- amorphous SiO2 surface with an OH density of 4.1 nm⁻², reaction C4H7O2* + H* → C3H8 + CO2* at a full inhibitor layer of butanoic acid (bound by nPrCOOH + OH* → C4H7O2* + H2O; 3.4 per nm²), 1.45 nm² cell: ωB97M-V//r2SCAN+rVV10 (remark: r2SCAN+rVV10 missed its lab check on layers' densities and losses; one patch of a glass that a learned potential made; the slab has a lower form) reaction energy (to the separated products) 1.94 eV